## tetragonal Ba4C2CuNaO10 (space group I-42m, tetragonal)
GW (G₀W₀@r2SCAN) results
calculated band gap: 3.1 eV

## Si3N4 glass, substitutional Co impurity at the Si site, mean over sites
HSE06 results
remark: this method missed its lab check in oxides; a learned potential made the glass
vertical level above valence band (charge -3 to -2): 2.98 eV
vertical level below conduction band (charge -3 to -2): 1.20 eV

## orthorhombic Cu2MgS4Si (space group Pmn21, orthorhombic), on the r2SCAN structure
G0W0 and the Wannier-Mott model, for the lowest exciton, which may be dark or indirect results
remark: with the binding by the Wannier–Mott model
calculated optical gap: 3.14 eV
observed: band gap 3.2 eV (orthorhombic)

## V2O5 (space group Pnma), S on O's site, site 4c at 0.29 0.25 0.88, in equilibrium with the phases into which the crystal would decompose
r2SCAN+rVV10 with HSE06 band edges results
remark: further charges may be stable
formation energy with Fermi level at valence band top (charge +3): -1.41 eV

## Bi4V2O11 (space group P-1), interstitial V, in the growth that favours it most
r2SCAN with HSE06 band edges results
remark: further charges may be stable
formation energy with Fermi level at valence band top (charge +5): -6.89 eV
formation energy with Fermi level at valence band top (charge +3): -2.29 eV
formation energy with Fermi level at valence band top (charge +2): 0.29 eV

## orthorhombic AlP14Sn (space group Pnma, orthorhombic)
r2SCAN results
energy above hull: 68 meV/atom

## orthorhombic Cl3CsCu2 (space group Cmcm, orthorhombic), valence-band holes
HSE06 + SOC results
remark: The holes are so heavy that they may hop rather than move in bands, which the calculation assumes
highest power factor over relaxation time (300 K): 4.5 ×10¹⁰ W/(m K² s)
highest power factor over relaxation time (600 K): 6.9 ×10¹⁰ W/(m K² s)
highest power factor over relaxation time (900 K): 7.6 ×10¹⁰ W/(m K² s)

## P63/mmc CuS(0001) on Pnma BaH2(100)
r2SCAN+rVV10 results
shortest distance across: 1.57 Å
interface dipole: 1.14 eV